DFT results

Q: What does r²SCAN give for Mg3LiAg2 (space group P4/mmm)?
A: The formation energy is -0.18 eV/atom.